First-principles data

crystal, symmetry, functional, remark, result
CaCdCu4O6 (calcium cadmium copper oxide), "Pmm2, #25", GAM, -, density of states within about 0.4 eV of the Fermi energy 0.311 states/eV per atom
intermetallic CuNi4In, "P-6m2, #187", DFT-r2SCAN, doubtful: it includes the strain energy of another functional's geometry, heat of formation 0.1 eV atom⁻¹